DFT results

BaMgPd (001) (space group P4/nmm); r²SCAN; surface energy: 0.22 J/m^2